DFT results

pyrite-type OsS2 in Pa-3, neutral Os-on-S antisite, 24-atom cell / DFT (PBE) (remark: doubtful: the moment doesn't fit the electron count, so bands are partly filled on this k-mesh) / total spin moment per cell 1.531 Bohr magnetons / maximum site-projected spin moment 0.685 Bohr magnetons
trigonal MoW3S5Se3 in P3m1, As_Se (site 1 of 3), sublattice concentration 1/9 / PBE+D3(BJ) (remark: doubtful) / total spin moment per cell 0.367 Bohr magnetons / maximum site-projected spin moment 0.057 Bohr magnetons